DFT results

crystal  symmetry  system  theory  remark  electron–phonon coupling strength (Huang–Rhys factor) in charge state -2, from the geometry of charge state -1
α-quartz SiO2  P3221  Se on O's site, net spin 1 μB at charge -1 and 0 μB at charge -2, in a metastable form at charge -2  r2SCAN  one charge is never the lowest (negative U); it has rearranged away from the named sites; one vibration describes it poorly; one charge would lose its carrier to a band; from an extrapolated curve; such values missed their lab check  67